According to HSE06 on r2SCAN geometries, a Ga atom (bonded to 5 O at 1.85 to 2.21 Å) in amorphous Ga-Zn mixed oxide with a molar Ga-to-Zn ratio of 5:1 (undefected host, quenched structure no. 5) (remark: such values missed their lab check; a learned potential made the glass) has a ⁷¹Ga quadrupolar coupling constant C_Q of -23.0 MHz.
At the DFT-r2SCAN level, interstitial H paired with Mn substituting for Ir in iridium (space group Fm3̄m, #225) (108-site cell, d_pair = 4.30 Å, 1 host neighbor in common, CN(H–Ir) = 6) shows a Mn magnetic moment of 3.54 μ_B and a H magnetic moment of 0.00 μ_B.
According to r2SCAN on r2SCAN+rVV10 geometries, an O atom (in BHO; bonded to H and B; accepting an H bond from O, donating an H bond to O) of the adsorbed product of the step O-H* + O-B(OH)2* → (O)2B(OH)* + H2O (earlier: BCl3 binds at O-H and loses Cl as HCl, then H2O replaces the grafted group's Cl with OH, releasing HCl (twice)) on amorphous SiO2 with 4.1 OH per nm² (coverage 0.69 per nm²) (remark: one small patch, and a learned potential made the glass; the surface is metastable, as it has a lower form; the product may have lower forms) has a Bader effective charge of oxygen in the ground state of -1.47 e, a Bader charge of O with the core hole (hole charge included) of -1.02 e and an adsorbate's uptake of Bader electrons in response to core ionisation (overstates the charge transfer) of 0.22.
At the r2SCAN on HSE06 geometries level, the Fe(Ga)–Ge(Ga) complex in monoclinic gallium oxide (charge 0, spin 2, on the Ga site with 4 O at a mean 1.84 Å and the Ga site with 6 O at a mean 2.00 Å, about C1 symmetry, nucleus: Ga with 4 O at 1.81 to 1.86 Å, 3.36 Å from the atom with the most spin) shows an e²qQ/h for ⁶⁹Ga of 17.8 MHz and a Voronoi spin population of the atom of 0.006 electrons.
At the DD-PBE0 on HSE06 geometries level, a Mn(Ga) center in wurtzite gallium nitride (charge +1, spin 3/2, about Cs symmetry, nucleus: Mn with 4 N at 1.87 to 1.91 Å, part of the defect and with the most spin) shows a Voronoi spin population of the atom of 2.992 electrons.
According to PBEsol + non-self-consistent spin-orbit coupling on rescaled r2SCAN geometries, a free-standing (0001) slab, 1.76 nm thick, of niobium disilicide (space group P6₂22, #180) (8-layer slab at 300 K, current in the [101̄0] direction) (remark: not checked against measurements) has a G_ball/W (ΔEF = -0.2 eV) of 8.68 G₀/nm, a G_ball/W (ΔEF = -0.1 eV) of 8.69 G₀/nm, a G_ball/W (ΔEF = +0.1 eV) of 9.04 G₀/nm and a G_ball/W (ΔEF = +0.2 eV) of 8.93 G₀/nm.
At the optB86b-vdW level, an antiparallel bilayer of MgCl₂ on SnS₂ halfway between AbC AcB and AbC BaC stacking (site letters run upward, cations lowercase and anions uppercase, layers constrained to equal in-plane lattice constants) (remark: not checked against measurements) shows an E − E(AbC AcB) of 11.74 meV per unit cell, a vertical distance between the nearest atomic planes of adjacent layers of 3.199 angstrom and a potential step (top vacuum minus bottom vacuum) of 95.7 mV.
At the DFT-PBEsol level, the O(S)–Ti(Mo) complex in 2H-molybdenum disulfide (space group P6₃/mmc, #194) (2H polytype, at the measured lattice, charge 0, Cs symmetry, local vibrational mode: the 3rd highest of 4) (remark: may lie within the host's longitudinal optical band) shows a harmonic wavenumber of 480 cm-1.